Computed values

Q: What does ωB97M-V//ωB97X-D3(BJ) give for the gas-phase dissociative electron attachment e⁻ + Ni(EtCp)F → Ni(EtCp)⁻ + F (remark: not checked against measurements; a ground state's spin is unsure)?
A: The thermochemical reaction threshold ΔE(0 K) is 4.60 eV.

Task: estimate the PBE0-D3(BJ)//ωB97X-D3(BJ) result for the gas-phase DI channel e⁻ + SnH(NH2) → 2e⁻ + Sn(NH2)⁺ + H (remark: not checked against measurements).
Answer: thermochemical reaction threshold ΔE(0 K) 9.23 eV

Task: estimate the B2GP-PLYP-D3(BJ)//ωB97X-D3(BJ) result for Br atom elimination from SbFBr upon gas-phase electron capture to leave the SbF⁻ anion (remark: not checked against measurements).
Answer: thermochemical reaction threshold ΔE(0 K) 1.55 eV

Task: estimate the B2GP-PLYP-D3(BJ)//ωB97X-D3(BJ) result for the gas-phase dissociative electron attachment e⁻ + SiF(OMe)3 → SiF(OMe)2 + OCH3⁻ (remark: not checked against measurements).
Answer: thermochemical reaction threshold ΔE(0 K) 3.81 eV

Q: What does CCSD(T)//ωB97X-D3(BJ) give for the dissociative attachment process e + SnCl2(C2H4) → Cl⁻ + SnCl(C2H4) in the gas phase (remark: not checked against measurements)?
A: The thermochemical reaction threshold ΔE(0 K) is 0.23 eV.

Task: estimate the PBE0-D3(BJ)//ωB97X-D3(BJ) result for the dissociative attachment process e + GeCl(NH2)2 → Cl⁻ + Ge(NH2)2 in the gas phase (remark: not checked against measurements).
Answer: thermochemical reaction threshold ΔE(0 K) -1.38 eV

Task: estimate the CCSD(T)//ωB97X-D3(BJ) result for the gas-phase dissociative electron attachment e⁻ + BH2(NHMe) → BH2 + NHMe⁻ (remark: not checked against measurements).
Answer: thermochemical reaction threshold ΔE(0 K) 5.42 eV

Q: What does ωB97M-V//ωB97X-D3(BJ) give for the gas-phase dissociative ionization e⁻ + InMe(OH)2 → In(OH)2⁺ + CH3 + 2 e⁻ (remark: not checked against measurements)?
A: The thermochemical reaction threshold ΔE(0 K) is 10.38 eV.

Q: What does CCSD(T)//ωB97X-D3(BJ) give for the gas-phase dissociative electron attachment e⁻ + Hacac → CH3C(CH)OH⁻ + CH3CO (parent molecule: acetylacetone (enol)) (remark: not checked against measurements)?
A: The thermochemical reaction threshold ΔE(0 K) is 3.47 eV.

Q: What does B2GP-PLYP-D3(BJ)//ωB97X-D3(BJ) give for Cl atom elimination from SeCl(NCO) upon gas-phase electron capture to leave the Se(NCO)⁻ anion (remark: not checked against measurements)?
A: The thermochemical reaction threshold ΔE(0 K) is -0.15 eV.

Q: What does PBE0-D3(BJ)//ωB97X-D3(BJ) give for electron attachment to an isolated IrF3(OH) molecule with dissociation into neutral IrF3 and the OH⁻ anion (remark: not checked against measurements)?
A: The thermochemical reaction threshold ΔE(0 K) is 1.69 eV.

Task: estimate the PBE0-D3(BJ)//ωB97X-D3(BJ) result for the gas-phase ion-pair formation e⁻ + ScCl2(OMe) → ScCl2⁻ + OCH3⁺ (rearranged) + e⁻ (remark: not checked against measurements).
Answer: thermochemical reaction threshold ΔE(0 K) 10.84 eV

Q: What does ωB97M-V//ωB97X-D3(BJ) give for the gas-phase dissociative electron attachment e⁻ + SnH2(NMe3) → SnH(NMe3)⁻ (as loosely held pieces) + H (remark: not checked against measurements)?
A: The thermochemical reaction threshold ΔE(0 K) is 2.37 eV.

Task: estimate the r²SCAN-D4//ωB97X-D3(BJ) result for the gas-phase DI channel e⁻ + CHF2Br → 2e⁻ + CHF2⁺ + Br.
Answer: thermochemical reaction threshold ΔE(0 K) 11.71 eV

Q: What does r²SCAN-D4//ωB97X-D3(BJ) give for the gas-phase dissociative electron attachment e⁻ + Hf(OMe)4(NCMe) → Hf(OMe)3(NCMe)⁻ + OCH3 (NCMe: acetonitrile) (remark: not checked against measurements)?
A: The thermochemical reaction threshold ΔE(0 K) is 3.42 eV.

Task: estimate the ωB97M-V//ωB97X-D3(BJ) result for the gas-phase dissociative electron attachment e⁻ + SH(OMe) → SH⁻ + OCH3 (remark: not checked against measurements).
Answer: thermochemical reaction threshold ΔE(0 K) 0.27 eV

Q: What does r²SCAN-D4//ωB97X-D3(BJ) give for the gas-phase dissociative ionization e⁻ + SiMeF → SiMe⁺ + F + 2 e⁻ (remark: not checked against measurements)?
A: The thermochemical reaction threshold ΔE(0 K) is 13.38 eV.

Q: What does B2GP-PLYP-D3(BJ)//ωB97X-D3(BJ) give for the gas-phase ion-pair formation e⁻ + GaF3(CO) → GaF2(CO)⁺ + F⁻ + e⁻ (remark: not checked against measurements)?
A: The thermochemical reaction threshold ΔE(0 K) is 10.17 eV.

Q: What does PBE0-D3(BJ)//ωB97X-D3(BJ) give for the gas-phase DI channel e⁻ + HfCl2(NH3) → 2e⁻ + HfCl(NH3)⁺ + Cl (remark: not checked against measurements)?
A: The thermochemical reaction threshold ΔE(0 K) is 10.79 eV.

Q: What does r²SCAN-D4//ωB97X-D3(BJ) give for the dissociative (e,2e) reaction of gas-phase GeH2Cl leading to neutral GeH2 and the Cl⁺ ion (remark: not checked against measurements)?
A: The thermochemical reaction threshold ΔE(0 K) is 16.30 eV.

Q: What does CCSD(T)//ωB97X-D3(BJ) give for the gas-phase dissociative electron attachment e⁻ + CF3CH2OH → CF3CHOH + H⁻ (parent molecule: 2,2,2-trifluoroethanol) (remark: not checked against measurements)?
A: The thermochemical reaction threshold ΔE(0 K) is 3.39 eV.

Task: estimate the B2GP-PLYP-D3(BJ)//ωB97X-D3(BJ) result for the dissociative (e,2e) reaction of gas-phase CH3CHF leading to neutral CH3CH and the F⁺ ion (parent molecule: 1-fluoroethyl radical) (remark: not checked against measurements; a ground state's spin is unsure).
Answer: thermochemical reaction threshold ΔE(0 K) 22.52 eV

Task: estimate the B2GP-PLYP-D3(BJ)//ωB97X-D3(BJ) result for the dissociative (e,2e) reaction of gas-phase SiHClBr2 leading to neutral SiHClBr and the Br⁺ ion (remark: not checked against measurements).
Answer: thermochemical reaction threshold ΔE(0 K) 15.54 eV

Task: estimate the ωB97M-V//ωB97X-D3(BJ) result for the dissociative attachment process e + TiH4 → H⁻ + TiH3 in the gas phase (remark: not checked against measurements).
Answer: thermochemical reaction threshold ΔE(0 K) 1.49 eV

Q: What does ωB97M-V//ωB97X-D3(BJ) give for the gas-phase dissociative ionization e⁻ + CHF2CH2 → CHF2CH + H⁺ + 2 e⁻ (parent molecule: 2,2-difluoroethyl radical) (remark: not checked against measurements)?
A: The thermochemical reaction threshold ΔE(0 K) is 18.19 eV.

Q: What does B2GP-PLYP-D3(BJ)//ωB97X-D3(BJ) give for the gas-phase dissociative ionization e⁻ + SnMe2Br → SnMe2 + Br⁺ + 2 e⁻ (remark: not checked against measurements)?
A: The thermochemical reaction threshold ΔE(0 K) is 14.11 eV.

Q: What does B2GP-PLYP-D3(BJ)//ωB97X-D3(BJ) give for the gas-phase DEA channel SiF(NH2) + e⁻ → SiF⁻ + NH2 (remark: not checked against measurements)?
A: The thermochemical reaction threshold ΔE(0 K) is 3.81 eV.

Q: What does r²SCAN-D4//ωB97X-D3(BJ) give for the gas-phase dissociative ionization e⁻ + AlCl(OiPr) → Al(OiPr) + Cl⁺ + 2 e⁻ (remark: not checked against measurements)?
A: The thermochemical reaction threshold ΔE(0 K) is 16.30 eV.

Q: What does r²SCAN-D4//ωB97X-D3(BJ) give for the gas-phase dissociative ionization e⁻ + B(SiMe3)Cl2 → BCl2⁺ + SiMe3 + 2 e⁻ (remark: not checked against measurements)?
A: The thermochemical reaction threshold ΔE(0 K) is 10.99 eV.

Q: What does B2GP-PLYP-D3(BJ)//ωB97X-D3(BJ) give for the gas-phase DI channel e⁻ + WH2Cl3 → 2e⁻ + WHCl3⁺ + H (remark: not checked against measurements; a structure keeps a stray imaginary mode)?
A: The thermochemical reaction threshold ΔE(0 K) is 10.27 eV.

Task: estimate the r²SCAN-D4//ωB97X-D3(BJ) result for the gas-phase ion-pair formation e⁻ + TiF2(NMe2)2 → TiF2(NMe2)⁺ + NMe2⁻ + e⁻ (remark: not checked against measurements).
Answer: thermochemical reaction threshold ΔE(0 K) 10.05 eV

Q: What does r²SCAN-D4//ωB97X-D3(BJ) give for the gas-phase dissociative ionization e⁻ + HfCl3(acac) → HfCl3 + acac⁺ (rearranged) + 2 e⁻ (acac: acetylacetonato) (remark: not checked against measurements)?
A: The thermochemical reaction threshold ΔE(0 K) is 13.92 eV.